Calculated properties

1. silver rhodium sulfide AgRhS2 in R3m: r2SCAN m_h (∥ ab) 1.6 m₀, m*_h,∥c 1.5 m₀